Simulation summary

Compound & Symmetry & System & Functional & Remark & Result \\
\hline
wurtzite Al0.83Sc0.17N with 12.5% Gd on the cation sublattice & - & no applied stress, one SQS realization with cell contents Al34Sc8Gd6N48 & r²SCAN+rVV10 & this method missed its lab check & basal-plane high-frequency permittivity ε∞,11, 3 ∥ c 5.05; ε∞,∥ 5.25 \\
interstitial oxygen in amorphous indium gallium zinc oxide (In:Ga:Zn = 2:1:1) & - & site of a peroxide dumbbell at defect charge 0, one O lying 2.05 Å from Ga and 2.49 and 2.60 Å from two In, its partner 2.15 and 2.21 Å from two In & HSE06 hybrid DFT & a learned potential made the glass; not checked against measurements, and a related check on crystals missed; the RPA puts such levels lower in energy; one site in one model; includes a lasting rearrangement of the glass & (2-/0) charge transition level below the CBM 0.74 eV \\
O_i in a melt-quenched a-InGaZnO4 model, dT/dt = -270 K/ps during the quench & - & at a site where it rests at charge 0 as a peroxide ion, with O bonded to Ga at 2.05 Å, and O bonded to Zn at 1.98 Å, In at 2.28 Å, In at 2.29 Å & HISS & a learned potential made the glass; not checked against measurements, and a related check on crystals missed; a single hole may be bound too weakly; one site in one model; includes a lasting rearrangement of the glass; a lower form of another sort isn't counted & (1-/0) charge transition level below the CBM 1.36 eV; (2-/1-) charge transition level below the CBM 2.05 eV; (1-/0) charge transition level above the VBM 2.06 eV; (2-/1-) charge transition level above the VBM 1.37 eV \\
adsorbate-free Ru (0001) facet & - & P atom (bonded to 3 Ru of the surface) of reacted PH3 (split into P (on Ru) and 3 × H (on Ru)), surface concentration Γ = 0.99 nm⁻² & RPBE ΔSCF on r²SCAN+rVV10 geometries & its lab check passed, but had no case like this; other products may be lower & P 2p3/2 core-electron binding energy (CEBE) from EF on a scale anchored to one measured line 128.28 eV \\
the gas-phase reaction ZrCl3(OMe) → ZrHCl3 + HCHO & - & - & ωB97M-V//PBE0-D3(BJ) & not checked against measurements; the saddle lies below the separated products & ΔH‡_298K for a single step 247.8 kJ/mol; GTS − G_reactants at 298 K and 1 bar, single step 246 kJ/mol; GTS − G_reactants at 500 K and 1 bar, single step 244 kJ/mol; GTS − G_reactants at 700 K and 1 bar, single step 241 kJ/mol \\
Si & Fd-3m & ordered alloy with Al on 1 of 16 Si sites, neutral Si15Al cell of symmetry F-43m, in shear on (111) along [11-2], other stresses relaxed & r2SCAN meta-GGA & - & length of the most stretched Si–Al bond at 0% shear strain 2.415 Å; length of the most stretched Si–Al bond at 1.4% shear strain 2.416 Å; length of the most stretched Si–Al bond at 3.5% shear strain 2.420 Å; length of the most stretched Si–Al bond at 7% shear strain 2.428 Å; length of the most stretched Si–Al bond at 10.5% shear strain 2.436 Å; length of the most stretched Si–Al bond at 14% shear strain 2.444 Å \\
free pair of neutral aluminum and phosphorus atoms & - & spin-polarized (unrestricted), lowest state found & scalar-relativistic PBE0 & unlike r2SCAN's & number of excess majority-spin electrons at a distance of 0.125 Å 2 \\
Rh(110) slab with a single Cl-for-Rh substitution at 5.2 Å depth & - & - & rev-vdW-DF2 & this method missed its lab check on pure metals & reaction energy for substituting Cl for Rh, consuming HCl(g) and yielding ½ H2(g) and Rh(s) 3.30 eV \\